First-principles data

With MACE-MPA-0 (machine-learned potential), we obtain for the (11-20) surface plane of CoPt3Cu3 [R3m, no. 160] (film 5.3 angstroms in thickness) a specific surface energy of 1.76 J/m².

Calculations on CsKPb2Br6 [Amm2] with r2SCAN meta-GGA yield a B_0 of 18 GPa.

With HSEsol, we obtain for RuPdGa2 [Fm-3m, no. 225] a DOS within ~0.2 eV of E_F of 0.336 states/eV per atom and a ⟨v_F⟩ of 5.603 10⁵ m/s.

With MACE-MPA-0 (machine-learned potential), we obtain for a Lu substitutional on La (Lu_{La}) (site 1 of 4) in H-type La2Si2O7 [P-1, no. 2] (1 out of 8) an energy of substitution of 0.58 eV.

Calculations on the (010) surface of KAsF6 [C2/m] (3.8 Å film) with HISS yield an ionization potential (IP) of 11.97 eV.

Calculations on BaSrAg2Sb2Se6 [Pm, no. 6] with N12-SX yield a theoretical band-gap energy of 1.43 eV.

Calculations on the (010) surface plane of MgCd2STe2 [Cm, no. 8] (film 8.8 angstroms in thickness) with HISS+SOC yield a theoretical band-gap energy of 2.94 eV.

With GGA-PBEsol, we obtain for a neutral Si-on-Au antisite (site 4 of 4) in Ca3Au8Si3 [P-1] (28-atom cell, from the pure elements) a formation energy E_f of 0.74 eV.

Calculations on a (100) film of Sc2Ni6Si (about 8 Å thick (on the ordered crystal's own axes), with Co for the outermost Ni) with GGA-PBEsol yield a magnetic moment per atom of 0.27 μB per atom.

With HSE06 hybrid DFT, we obtain for a neutral O interstitial in Fe8Al [I4/mmm] (27-atom cell, Al-rich) (remark: doubtful: it includes the strain energy of another functional's geometry) a formation energy E_f of -1.17 eV.

Calculations on the (11-20) surface of Ti4BiN2S [P-6m2] (8.0 Å film) with r2SCAN meta-GGA yield a DOS within ~0.2 eV of E_F of 0.595 states/eV per atom.

Calculations on a thin film exposing the (010) face of AgIn5 (t ≈ 13 Å, outermost In atoms replaced with Ga) with HSE06 hybrid DFT (remark: doubtful) yield an electron work function of 4.49 eV.

With SG4, we obtain for Ti3MoWRh [I4/mmm] a DOS within ~0.4 eV of E_F of 0.979 states/eV per atom and a ΔH_mix relative to Ti3Mo2Rh (P4/mmm) and Ti3W2Rh (P4/mmm) of 2.660 meV per atom.

Calculations on V2RhC [P63/mmc, no. 194] with DFT-LDA yield a DOS within ~0.4 eV of E_F of 0.783 states/eV per atom.

Calculations on a neutral La interstitial in La3GeSe2 [Immm] (30-atom cell) with r2SCAN meta-GGA yield a DOS within ~0.4 eV of E_F of 0.457 states/eV per atom.

Calculations on Sr2Pb4O4Br3Cl [P1, no. 1] with DFT-LDA yield a mean atomic volume of 23.3 Å³ per atom.

Calculations on Sc4TlIn3Se8 [R-3m] with GGA-PBEsol yield a mean atomic volume of 24.4 Å³ per atom.

Calculations on the (001) surface plane of YNiO3 [Pnma, no. 62] (film 7.7 angstroms in thickness) with r2SCAN meta-GGA yield a magnetic moment per atom of 0.20 μB per atom.

With GGA-PBEsol, we obtain for an As substitutional on Ni (As_{Ni}) in 2H-BaNiO3 [P63/mmc, no. 194] (1 out of 6) a net spin magnetic moment per cell of 1 Bohr magnetons and a largest atomic spin magnetic moment of 0.298 Bohr magnetons.

Calculations on a neutral Sc monovacancy (V_{Sc}) (site 2 of 5) in Sc5Te2 [Cmcm, no. 63] (28-atom supercell, Sc-rich conditions) with SG4 (remark: doubtful: it includes the strain energy of another functional's geometry) yield a formation energy E_f of 0.85 eV.

With SCAN+rVV10, we obtain for a Ti substitutional on vanadium (Ti_{V}) in Hf2Nb2VC5 [R3m, no. 160] (1 out of 4) a DOS within ~0.4 eV of E_F of 0.315 states/eV per atom.

With r2SCAN+D3(BJ), we obtain for neutral S on the Se site (S_{Se}) (site 1 of 2) in Ga6Te3Se2S [Cm, no. 8] (36-atom host supercell, chemical potentials taken from the elemental phases) a formation energy E_f of -0.25 eV.

With r2SCAN+rVV10, we obtain for Sn4Te5 [P-3m1, no. 164] an a of 4.346 Å and a lattice parameter c of 17.53 Å.

With r2SCAN meta-GGA, we obtain for a Mg substitutional on Zn (Mg_{Zn}) (4-fold site) in ThZn4 [I4/mmm, no. 139] (1 out of 20) an a of 4.269 Å, a lattice parameter c of 10.30 Å, a ⟨d⟩ from the doped site to its 4 NNs of 2.624 Å and a lattice volume change on a per-atom basis of 1.531 %.